Computed values

PBE0 run on Ba7Ca8Ni(O2)16 (P1) finished: enthalpy of formation = -1.83 eV per atom